{"compound": "ordered Hf0.5Zr0.5O2", "space_group": "Pc, #7", "system": "Ta_Hf-H_i pair, polar orthorhombic phase, Hf and Zr in alternate (001) planes, charge +1, spin 1/2, about C1 symmetry, nucleus: Ta with 7 O at 2.01 to 2.31 Å, part of the defect and with the most spin", "method": "HSE06", "remark": "transition-metal guests' couplings missed their lab check; this charge is never the stable one; much of the isotropic part may be the PAW potential's error; the PAW potential made test molecules' isotropic parts too large; the orbital term is left out, and may be large; the isotropic part lacks core polarization; in a test radical the isotropic part was over 25% off the all-electron value", "smallest-magnitude principal value of the ¹⁸¹Ta hyperfine coupling tensor [MHz]": -362, "¹⁸¹Ta hyperfine matrix eigenvalue with the middle absolute value [MHz]": -379, "largest-magnitude principal value of A(¹⁸¹Ta) [MHz]": -589}